Computed values

Task: estimate the BEEF-vdW result for Fe-site Co (site 2 of 2) in UFe₈Al₄ in I4/mmm, No. 139 (with 12.5% cobalt) (remark: doubtful).
Answer: density of states within about 0.4 eV of the Fermi level 0.995 states/eV per atom, spin polarisation near the Fermi level -24.47 % and largest spin moment on one atom 2.084 μB

Q: What does LMBJ give for O-site C in double perovskite MgLa₂GeO₆ (with 16.7% carbon)?
A: The net spin moment of the cell is 2 μB and the largest spin moment on one atom is 0.807 μB.

Q: What does HSE06+D3(BJ) give for ZrTe3 in P21/m (remark: doubtful: it includes the strain energy of another functional's geometry)?
A: The formation energy is -0.85 eV/atom.

Task: estimate the HSEsol result for neutral Nb on the Rh site in Nb₃Rh in P4/mmm, No. 123 (supercell of 32 atoms).
Answer: density of states within about 0.4 eV of the Fermi level 0.631 states/eV per atom

Q: What does HSE06+D3(BJ) give for Se-site As (next to 3 Bi) in Ca₂Bi₂Se₅ in P-3m1, No. 164 (with 20% arsenic)?
A: The calculated widest gap near the Fermi level is 0.643 eV and the calculated gap between filled and empty levels is 0.000 eV.

As measured, unstrained PtS (P42/mmc) has an optical gap of 0.8 eV (298 K).
Task: estimate the r²SCAN result for tetragonal platinum monosulfide ((001) biaxial strain, ε_∥ = +1.5%).
Answer: calculated widest gap near the Fermi level 0.803 eV and calculated gap between filled and empty levels 0.803 eV

Task: estimate the r2SCAN+SOC result for a Pt₄Pd₅Ge₄(101) slab in I4/m, No. 87 (11.1 Å slab).
Answer: work function 4.96 eV

Task: estimate the WC result for a CoMnS₃(100) slab in P2₁/m, No. 11 (11.3 Å slab) (remark: doubtful: it includes the strain energy of another functional's geometry).
Answer: surface energy 0.86 J/m2

Q: What does r²SCAN give for the (110) surface of MnAuAg in I4mm (11.7 Å film)?
A: The magnetic moment is 1.45 μB/atom.

Q: What does r²SCAN give for the neutral Ta vacancy (next to 12 Co and 4 Ta) in ordered Ta₀.₇₅Nb₀.₂₅Co₂ in P-4m2, No. 115 (supercell of 24 atoms)?
A: The mean outward shift of the defect site's first shell of neighbours is -0.052 Å and the largest shift of a host atom is 0.187 Å.

Q: What does r2SCAN-L give for Nb₃GaN in Cmcm, No. 63?
A: The volume is 14.6 Å³/atom.

Q: What does r²SCAN give for a ZrMoO₄(110) slab in I4₁/amd, No. 141 (3.5 Å slab)?
A: The magnetic moment is 0.33 μB/atom.

Task: estimate the GGA-PBEsol result for Ta₂MnFe in Fm-3m, No. 225.
Answer: lowest optical phonon at the zone centre (negative if imaginary) 170.1 cm⁻¹

Q: What does r²SCAN give for Sn-site Ge in MoSn₂ in I4/mcm, No. 140 (site fraction 1/16)?
A: The lattice constant a is 6.753 Å, the lattice constant c is 5.401 Å, the mean distance from the doped site to its 15 nearest neighbours is 3.254 Å and the change in volume per atom is -1.186 %.

Q: What does r2SCAN+D3(BJ) give for the (100) surface of Zn2SiF8 in C2/m (8.7 Å film)?
A: The calculated band gap is 5.12 eV.

Task: estimate the GGA-PBEsol result for Cs₂InBiI₆ in R-3, No. 148.
Answer: formation energy -1.10 eV/atom

Q: What does r²SCAN give for a neutral B interstitial defect in Ni₆SiS₂ in I4mm, No. 107 (supercell of 36 atoms)?
A: The largest shift of a host atom is 1.113 Å.

Task: estimate the PBE0-1/3 result for the neutral Ba vacancy (next to 5 Br and 1 Ge) in Ba₄GeBr₄ in C2/m, No. 12 (supercell of 27 atoms) (remark: doubtful).
Answer: calculated widest gap near the Fermi level 1.704 eV, calculated gap between filled and empty levels 1.704 eV, net spin moment of the cell 2 μB and largest spin moment on one atom 0.382 μB

Q: What does PET-OMAD-S (machine-learned potential) give for Pd₈Ga₂Ge in Immm, No. 71?
A: The lowest optical phonon at the zone centre (negative if imaginary) is 77.08 cm⁻¹.

Task: estimate the r2SCAN+SOC result for Si-site Sn in Ni₆SiSb in P4/mmm, No. 123 (site fraction 1/4).
Answer: substitution energy 1.30 eV

Q: What does GGA-PBEsol give for a SrMgH₄(010) slab in Cmc2₁, No. 36 (13.3 Å slab)?
A: The surface energy is 0.38 J/m2.

Q: What does GGA-PBEsol give for Sc4SiTe3 in I4/mmm?
A: The calculated band gap is 0.00 eV.

Q: What does DFT-LDA give for a PuOsB₄(010) slab in Cmmm, No. 65 (9.4 Å slab) (remark: not the ground state)?
A: The density of states within about 0.2 eV of the Fermi level is 1.184 states/eV per atom, the spin polarisation near the Fermi level is 77.26 % and the largest spin moment on one atom is 4.217 μB.

Task: estimate the DD-r2SCANH result for ordered Sr₀.₅Ca₀.₅CrO₄ in I-4m2, No. 119.
Answer: calculated widest gap near the Fermi level 5.282 eV and calculated gap between filled and empty levels 5.282 eV

Q: What does HLE17 give for W substituting for Ba in Ba2BiTaO6 in R-3 (1 in 6)?
A: The net spin moment of the cell is 2.007 μB and the largest spin moment on one atom is 1.717 μB.

Task: estimate the GGA-PBEsol result for Nb₆Ru₇ in R-3m, No. 166.
Answer: volume 15.6 Å³/atom

Q: What does HSE give for a neutral native Ca interstitial in Ca₅InGa₂ in Fmmm, No. 69 (supercell of 32 atoms)?
A: The density of states within about 0.4 eV of the Fermi level is 0.509 states/eV per atom.

Task: estimate the HSEsol result for a Cs₂PbF₆(11-20) slab in P-3m1, No. 164 (12.8 Å slab).
Answer: electron affinity 3.89 eV

Task: estimate the rVV10 result for VSb₂Se₄ in P-1, No. 2.
Answer: lattice constant a 4.006 Å, lattice constant b 6.888 Å and lattice constant c 14.33 Å

Q: What does LDA (VWN) give for HfZrTi2N4 in R-3m?
A: The density of states within about 0.4 eV of the Fermi level is 0.395 states/eV per atom.

Q: What does GGA-PBEsol give for a (001) film of YAgS₂ (film thickness ~12 Å, plane indexed on the ordered lattice, O replacing the outermost S atoms)?
A: The electron affinity is 2.65 eV.

Q: What does r²SCAN give for a (100) film of HfTi2O (about 9 Å thick (on the ordered crystal's own axes))?
A: The density of states within about 0.2 eV of the Fermi level is 0.737 states/eV per atom.